PBEsol predicts that the (001) surface of GeSiO4 (P21) (7.0 Å film) has a surface formation energy of 1.57 J m-2.
PBE gives the (11-20) hexagonal TaMoCN surface (P-6m2) (film 9.0 angstroms in thickness) (remark: doubtful: it includes the strain energy of another functional's geometry) a surface formation energy of 1.22 J m-2.
PET-OMat-S (machine-learned potential) gives the (110) orthorhombic TaWMo surface (Fmm2) (film 3.9 angstroms in thickness) a surface formation energy of 2.95 J m-2.
WC predicts that the (010) monoclinic Sc2TiSiO7 surface (Cm) (film 12.9 angstroms in thickness) (remark: doubtful: it includes the strain energy of another functional's geometry) has a surface formation energy of 1.37 J m-2.
PET-OMat-S (machine-learned potential) gives the (110) rock-salt zirconium mononitride surface (film 11.4 angstroms in thickness) a surface formation energy of 2.27 J m-2.
PBEsol gives the (11-20) WC-type niobium mononitride surface (film 8.8 angstroms in thickness) a surface formation energy of 3.23 J m-2.
r²SCAN gives the (0001) surface of Pt2Ga3 (P-3m1) (5.3 Å film) a surface formation energy of 1.10 J m-2.
PET-OMAD-S (machine-learned potential) predicts that the (001) C49-titanium disilicide surface (film 7.2 angstroms in thickness) has a surface formation energy of 1.86 J m-2.
PET-OMAD-S (machine-learned potential) gives the (010) surface of BeHgZnTe3 (Cm) (4.3 Å film) a surface formation energy of 0.25 J m-2.
WC gives the (11-20) trigonal calcium nitride hydride surface (P-3m1) (film 10.4 angstroms in thickness) (remark: doubtful: it includes the strain energy of another functional's geometry) a surface formation energy of 1.03 J m-2.
PBEsol gives the (110) orthorhombic MnCoB4 surface (Pmm2) (film 7.1 angstroms in thickness) a surface formation energy of 2.66 J m-2.
PET-OMat-S+D3(BJ) (machine-learned potential) gives the (110) surface of zinc-blende CdS (F-43m) (14.6 Å film) a surface formation energy of 0.56 J m-2.